First-principles data

Q: What does DD-RSH-CAM give for Rh substituting for Ga (Rh_Ga) in Ga7AlAs8 (No. 216) (an ordered alloy, on the 4a site with 4 As neighbours at a mean 2.46 Å)?
A: The shortest Rh–As bond length, q = +2 is 2.34 angstrom, the Rh off-site displacement, q = +2 is 0.09 angstrom, the shortest Rh–As bond length, q = +1 is 2.37 angstrom, the Rh off-site displacement, q = +1 is 0.02 angstrom, the shortest Rh–As bond length, q = 0 is 2.35 angstrom and the Rh off-site displacement, q = 0 is 0.12 angstrom.